Computed values

amorphous SiO2 with 4.1 Si-CH3 per nm², recoil ejection of CH3 from the surface, outward momentum normal to the surface imparted to the entire CH$_3$ moiety, attached via 1 C–Si bond with its C lying 0.82 Å beneath the topmost atom, 1.45 nm² simulation cell, 0 K by r2SCAN meta-GGA (remark: a learned potential made the glass) => carbon–silicon bond length to the surface before the kick 1.84 Å, mean C-H bond length within the group (before the kick) 1.09 Å, pre-recoil total Bader charge of the fragment -0.65 e, Bader effective charge of the struck carbon atom before momentum transfer -0.78 e, average Bader charge on the bonded Si neighbours prior to recoil 3.10 e
non-crystalline HfO$_2$ with 6.7 surface OH groups per square nanometer, tetrakis(dimethylamido)hafnium adsorbed on a full inhibitor layer of 1,2,4-triazole (bound by triazole + OH* → C2H2N3* + H2O; 4.2 per nm²), in-plane cell area 1.19 nm² by transition-state theory on HSE06-D3(BJ)//r2SCAN+rVV10 (remark: not checked against measurements; one patch of a glass that a learned potential made; with estimated vibrations) => activation energy for molecular desorption from the Arrhenius equation at 250 °C 1.27 eV, log10 of the rate constant for non-dissociative desorption in s⁻¹ at 150 °C 6.9, log10 of the rate constant for non-dissociative desorption in s⁻¹ at 250 °C 9.8, log10 of the rate constant for non-dissociative desorption in s⁻¹ at 350 °C 11.8
low-density amorphous InGaZnO$_4$ (5.53 g/cm³), O atom (neighbours Ga at 1.83 Å (which has 4 O), Ga at 1.90 Å (5 O), Zn at 1.97 Å (4 O)), defect-free, melt-quenched sample 4, broadened by 1 eV, energy scale aligned to the experimental peak of ZnO by r2SCAN with a full core hole (remark: such values missed their lab check; a learned potential made the glass) => E$_{onset}$ (O K-edge, σ = 0.25 Mb) 532.54 eV, normalized first moment of the O K-edge XAS spectrum over 528–548 eV 538.66 eV, location of the 1st of 2 maxima in the O K-edge absorption cross-section 535.1 eV, O K-edge photoabsorption peak location (no. 2 of 2) 538.2 eV
grain-boundary diffusion of Cu along the (11$\bar{2}$3)[1$\bar{1}$00] symmetric tilt boundary of hcp Ru by DFT (PBEsol) (remark: the same calculation in r2SCAN missed its lab check) => relative stability of substitutional Cu (energy above the lowest-energy Cu state there) 0.00 eV, substitutional copper–ruthenium vacancy pair energy relative to the most stable copper state there 1.71 eV, relative energy of the Cu interstitial or interstitialcy, referenced to the most stable Cu state there 1.36 eV